Simulation summary

(Ta, N) co-doped anatase TiO2 (1 Ta_Ti + 1 N_O in 16 f.u.), lowest arrangement found, stress-free, space group Pm, the ideal anatase cell's axes a ≤ b, single domain at 0 K and fixed strain / r2SCAN+rVV10 with PBEsol's Born charges and ε∞ (remark: this method missed its lab check) / large-signal permittivity along b over ±1 MV/cm: 60.4 / ΔPb at 1 MV/cm (stiffer polarity): 5.25 μC/cm² / energy storage density at 1 MV/cm along b, in the stiffer direction: 2.61 J/cm³ / P(1 MV/cm) − P(0) along the softer sense of b: 5.27 μC/cm² / charged energy density for a b-axis field of 1 MV/cm with the dielectrically softer polarity: 2.62 J/cm³
oxygen-deficient Al-doped rutile TiO2 (2 Ti-site Al and 1 O vacancy in 16 f.u.), lowest arrangement found, (100) film at -1% biaxial strain, space group Cm, the ideal rutile cell's axes, single domain at 0 K and fixed strain / r2SCAN+rVV10 with PBEsol's Born charges and ε∞ (remark: this method missed its lab check; the rutile cell can't hold a distortion that may lower it; undoped rutile TiO2 comes out much too soft) / out-of-plane differential permittivity averaged over fields from −1 to +1 MV/cm: 80.1 / out-of-plane ΔP at 1 MV/cm (stiffer polarity): 6.69 μC/cm² / electrostatic energy density stored at 1 MV/cm in the dielectrically stiffer direction along the film normal: 3.19 J/cm³